HSE06 hybrid DFT run on HfV2Rh9 (P-3m1), -0.8% biaxial strain in the (0001) plane finished: calculated band gap = 0.00 eV